DFT results

1. Rh<sub>4</sub>Ti<sub>4</sub>AsP<sub>3</sub> (P-43m, #215): revTPSS median photon energy of the optical transitions 3.387 eV
2. Pd2Ni (P-3m1): PET-OMat-S (machine-learned potential) compression modulus 170 GPa
3. PdGaCu<sub>2</sub>Zr<sub>8</sub> (P422, #89): DFT-PBEsol atomic volume 19 Å^3/atom
4. LaNiCd (P-62m): vdW-DF2 formation energy from the elements -0.4 eV per atom
5. Sn6SSe4Te (P3m1): PET-OMat-S (machine-learned potential) min. optical phonon freq. at Γ (imag. as negative) 23.17 cm-1
6. SnIn<sub>4</sub>C<sub>2</sub>Te (P-6m2, #187): WC atomic volume 20 Å^3/atom
7. AlFe<sub>4</sub>VSi<sub>2</sub> (R3m, #160), -0.8% uniaxial strain along [0001]: CHGNet 0.3.0 (machine-learned potential) energy difference ΔE with respect to the unstrained lattice 0.457 meV per atom, uniaxial stress (+ tensile, − compressive) -1.589 GPa
8. Hf<sub>2</sub>LaKO<sub>6</sub> (Amm2, #38): DFT-PBEsol calculated minimum direct energy gap 3.707 eV
9. Ca2GdIr (Cmcm): SevenNet-0 (machine-learned potential) atomic volume 30 Å^3/atom
10. C<sub>5</sub>H<sub>12</sub>N<sub>2</sub>S (P2<sub>1</sub>/c, #14), at 1 GPa: HSE06+D3(BJ) (remark: doubtful) CBM effective mass 3.11 m_e
11. FeNb2S6 (Cc): r2SCAN+D3(BJ) crystal density 4.356 g/cm^3, mean nearest-neighbor separation 2.364 Å, a 12.22 Å, cell parameter along the b axis 9.701 Å, c-axis lattice parameter 5.663 Å, conventional-cell β 99.71 °
12. Mg2AlSi2 (Immm): DFT-r2SCAN calculated E<sub>gap</sub> 0.0 eV
13. Co2CrGaO6 (R3), +0.8% biaxial strain in the (0001) plane: DFT-PBEsol strong-absorption edge at α = 10 × 10⁴ cm⁻¹ 0.686 eV, optical reflectivity at a wavelength of 589 nm 40.38 %, real part of the complex refractive index at 589 nm 2.081, optical constant k at λ = 589 nm 2.114, real part of the complex refractive index at 193 nm 1.807, optical constant k at λ = 193 nm 1.462
14. La5CoPb3 (P63/mcm): DFT-PBE a 9.661 Å, c-axis lattice parameter 7.153 Å
15. PbFe2Cl6 (P-31m): TASK net magnetization 0.9 μB per atom
16. Rb<sub>2</sub>GeClBr<sub>5</sub> (I4mm, #107): MGGAC calculated E<sub>gap</sub> 1.9 eV
17. Fe2Co (P-3m1), -2.4% biaxial strain in the (0001) plane: MEAM (force field) atomic volume 11 Å^3/atom
18. YCoIr4 (Cmmm), at 2.5 GPa: r2SCAN+rVV10 electronic density of states near the Fermi level (within about 0.2 eV) 1.236 states/eV per atom
19. Mg<sub>4</sub>S<sub>2</sub>SeTe (P3m1, #156), +2% biaxial strain in the (0001) plane: DFT-PBEsol min. optical phonon freq. at Γ (imag. as negative) 37.75 cm-1, relative permittivity ε<sub>r</sub> (electronic contribution, averaged over directions) 4.795, static refractive index n(0) averaged over directions 2.190
20. CsRbCa2As2 (P4mm): r2SCAN+D3(BJ) CBM effective mass 0.25 m_e
21. BiTi<sub>2</sub>ScO<sub>6</sub> (I4mm, #107): DFT-PBEsol calculated E<sub>gap</sub> 0.0 eV
22. Zr2Hf2PtSe10 (P3m1), +0.75% uniaxial strain along [11-20]: r2SCAN+rVV10 average transverse strain -0.171 %
23. GaCu<sub>9</sub>Sc<sub>2</sub> (P4/mmm, #123), on the lattice of Sc2Co9Ga: PBEsol+SOC calculated E<sub>gap</sub> 0.0 eV
24. arsenous chloride (AsCl<sub>3</sub>) (R-3, #148), at 2 GPa: HSE06+D3 calculated minimum direct energy gap 4.746 eV